DFT results

hydroxylated α-cristobalite SiO₂(101) (single silanols, 4.9 OH/nm²), surface O atom (bonded to Si, and to Ga of the adsorbate; accepting an H bond from O; 0.4 Å below the adsorbate-free surface's top heavy atom) beside the adsorbed product of the step O-GaEt2* + O3 → O-GaEt(CH2CH2-OOOH)* (earlier: GaEt3 binds at O-H and loses Et as C2H6), 0.61 nm⁻² coverage | r²SCAN ΔSCF on r²SCAN+rVV10 geometries (remark: its lab check passed, but had no case like this; the product may have lower forms) | binding energy E_b of the oxygen 1s level with respect to the vacuum level of the surface without adsorbates (calibrated to one measured line): 536.57 eV | ΔE_B(O 1s) relative to the substrate line: -1.40 eV | ΔBE_initial(O 1s) vs. substrate peak: -0.84 eV | relaxation contribution to the O 1s chemical shift with respect to the substrate peak: -0.56 eV
bilayer In₂S₃ in the α-In₂Se₃ structure, fourfold sides pointing away from the interface, on the sliding path from AbBcA BaCcB to AbBcA CbAaC stacking, biaxially strained by -2%, stacking written from the bottom layer up, anion sites capitalized | DFT-LDA (remark: not checked against measurements; a layer's own planes slip at some shifts, so it may keep its form only by symmetry) | in-plane lattice parameter a constrained to the monolayer value with the stated strain applied: 3.748 Å | shift in the vacuum electrostatic potential step, Δ(V_above − V_below): -38.0 mV | switchable out-of-plane polarization P_2D (half the absolute change in dipole per area): 0.168 pC/m | τ_max for interlayer sliding: 366 MPa
wurtzite GaN, Sn_Ga-v_N, charge +1, spin 1/2, about C1 symmetry, nucleus: N with 3 Ga at 1.95 Å and 1 Sn at 2.10 Å, 5.05 Å from the atom with the most spin | hybrid DFT (HSE06) | N_p↑ − N_p↓ in the atom's PAW sphere: 0.030 electrons
amorphous multicomponent oxide with In, Ga and Zn cations in a mole ratio of 2:3:1, Ga atom (bonded to 4 O at 1.84 to 1.87 Å), melt-quench model no. 3, without defects | DFT (r2SCAN) (remark: such values missed their lab check; a learned potential made the glass) | nuclear quadrupole coupling constant C_Q of ⁷¹Ga: -13.3 MHz | electric-field-gradient (EFG) asymmetry η: 0.70
reaction Ru(CH2CHCH2)2(cod)* → Ru(CH2CHCH2)2* + cod* on Ru(0001) precovered with 7.5 NH per nm², 1.59 nm² cell, cod: 1,5-cyclooctadiene | RPBE//rev-vdW-DF2 (remark: the layer has a lower arrangement that the search missed; it binds differently on the clean surface; the clean surface's value is doubtful) | transition-state energy relative to that on the clean surface, both referenced to the gas phase: 0.21 eV
Si-O bond breaking by H₃PO₄(aq) plus H₃O⁺(aq) in SiO₂ modeled as a SiF₃-OSi(OH)₃ cluster, extra explicit H2O: 3, etchant: 1 mol/L, preassociated, mechanism: associative | ωB97M-V/SMD//B3LYP-D4 (remark: this method missed its lab check; the change with temperature is unreliable) | activation free energy at 80 °C (largest rise from the reactants or any earlier minimum): 71.8 kJ mol⁻¹ | log₁₀(k_TST/s⁻¹) per bond (80 °C, [preassociated etchant] = 1 M): 2.2 | activation free energy at 160 °C (largest rise from the reactants or any earlier minimum): 91.1 kJ mol⁻¹ | log₁₀(k_TST/s⁻¹) per bond (160 °C, [preassociated etchant] = 1 M): 2.0
amorphous Ga-Zn-O with Ga:Zn = 1:5, Zn atom (bonded to 3 O; to 4 O without the defect; 1.77 Å from the defect) at an O vacancy (charge 0; the missing O was bonded to 4 Zn; nearest metals Zn at 1.3 Å, Zn at 1.7 Å, Zn at 1.8 Å, Zn at 2.9 Å and Zn at 3.5 Å) | LAK on r²SCAN geometries (remark: such values missed their lab check; a learned potential made the glass) | ⁶⁷Zn quadrupole coupling C_Q (eQV_zz/h): -9.9 MHz
(0001)-oriented β-Si₃N₄ with a mixed surface termination of F (6.0 per nm²) and NH (6.0 per nm²), ligand transfer F* + SOCl2 → Cl* + SOFCl, which hands Cl to a top Si atom (originally bonded to 3 N and 1 F), 1.50 nm² surface cell | r²SCAN+rVV10 | q_TS(Si) of the reacting atom (Bader): 3.14 e | q_TS(F) of the reacting atom (Bader): -0.69 e | q_TS(S) of the reacting atom (Bader): 2.01 e | q_TS(Cl) of the reacting atom (Bader): -0.60 e
cubic Sc₂O₃, v_Sc-Hᵢ, charge 0, C1 symmetry, local vibrational mode: the 4th highest of 4, a bend or wag of H across its bond to O | DFT (r2SCAN) (remark: may lie within the host's longitudinal optical band) | mode kinetic energy fraction on the defect H: 0.59 | normalized kinetic energy distribution (KED) weight in the mode for a neighboring O atom 0.98 Å away from the defect's H: 0.07 | squared amplitude of the normalized mass-weighted eigenvector on an O atom close to the defect: 0.04 | displacement angle θ relative to ⟨100⟩ (defect H): 24 °
SiO₂ on Si₀.₅Ge₀.₅(001) pseudomorphic to Si, Si dangling bond (backed by two Si and one Ge, a centre of the Pb family) near the interface, 0.9 Å into the Si0.5Ge0.5 from interface 1, total charge 0, reaction: Si-F + H2O → Si-OH + HF | RPBE + transition-state theory with a kT/h prefactor (remark: one path at one site in one model; the reactants have a lower arrangement; not checked against measurements) | log10 of the ZPE-corrected forward rate constant in s⁻¹ at 125 °C: 4.5 | log10 of the ZPE-corrected forward rate constant in s⁻¹ at 400 °C: 8.2
α-AlF₃(011̄2) at the hexacoordinated surface site, reaction Al* + 3 F* + 2 H2(g) → Al vacancy + AlH2F(g) + 2 HF(g) at a top Al atom (originally bonded to 6 F), 1.92 nm² surface cell | HSE06-D3(BJ)//r²SCAN+rVV10 (remark: r2SCAN+rVV10 missed its lab check on which materials etch) | overall ΔE per removed atom: 8.41 eV
zinc blende ZnS with Mg on 33.3% of the cation sites, stress-free, one quasi-random Zn32Mg16S48 cell | r²SCAN+rVV10 | cell volume per cation: 40.73 Å3
a regular C-C bond with added Cl near the interface of SiO2 on the polar faces of 4H-SiC (model 4), 1.1 Å into the 4H-SiC from interface 1, the Si face, (0001), of 4H-SiC against SiO2 | hybrid DFT (HSE06) (remark: one site in one model; the passivant doesn't stay bonded at the defect; the defect moves or rebonds away from this site) | total spin moment in charge state 0: 1 μB | shortest interatomic distance from the Cl atom to a bonded neighbour, C, charge state 0: 1.719 Å | atomic charge of Cl in the intrinsic atomic orbital basis, charge state 0: 0.06 e | largest Hirshfeld-projected spin on any one atom, an C atom, charge state 0: 0.45 μB
amorphous In-Ga-Zn oxide (In:Ga:Zn = 2:1:2), O atom (bonded to 1 In, 1 Ga and 1 Zn; 2.82 Å from the defect) at interstitial H (charge +1; as a hydroxyl; nearest metals Zn at 2.4 Å, Zn at 2.4 Å, In at 2.5 Å, In at 2.6 Å and Ga at 2.7 Å) | DFT (r2SCAN) (remark: such values missed their lab check; a learned potential made the glass) | NQCC C_Q for ¹⁷O: 4.90 MHz | electric-field-gradient (EFG) asymmetry η: 0.46
solid Y(C10H10F7O2)3(bipy) (C10H10F7O2 has SMILES CC(C)(C)C(=O)C=C([O-])C(F)(F)C(F)(F)C(F)(F)F), molecular crystal, space group P21/c, Z = 4 in the primitive cell, hypothetical structure based on the Dy analogue | r²SCAN+rVV10//rev-vdW-DF2 (remark: the same calculation in rev-vdW-DF2 missed its lab check on differences between like compounds) | static sublimation energy without vibrational contributions: 219.1 kJ mol⁻¹ | heat of sublimation at 298 K (approximated as static energy − 2RT): 214.2 kJ mol⁻¹
aqueous Si(OH)3-OSi(OH)2F, before any attack on the bond shown by the dash | ωB97M-V/SMD//B3LYP-D4 | WBI of the Si–O bond to the leaving group: 0.68 | IAO net charge q(Si) of the central atom: 1.98 e | IAO charge on the leaving O: -1.03 e | HOMO energy: -11.588 eV | lowest unoccupied molecular orbital (LUMO) energy (state may be diffuse): 0.460 eV